According to r2SCAN, SrPd2In2 [P4/nmm] has an avg. Bader charge (Sr) of 1.44 e, an avg. Bader charge (Pd) of -0.95 e and an avg. Bader charge (In) of 0.23 e. At the r2SCAN level, BiPaO4 [I4_1/amd] shows a compression modulus of 196 GPa.